Simulation summary

compound  system  theory  remark  ΔEr from isolated reactants to desorbed products [eV]  reaction energy ΔE = E(separated products) − E(separated reactants), best site found [eV]  reaction energy before product desorption, relative to the separated reactants [eV]
α-cristobalite SiO2(101) with 4.9 single silanols per nm²  etch step (*O)3SiF + HF(g) + NH3(g) → (*O)2SiF2 + *OH + NH3(g) (HF breaking the Si-O back bond, with NH3 as the proton's relay), 1.63 nm² cell  r2SCAN+rVV10  not checked against measurements  0.05  -0.47  -0.61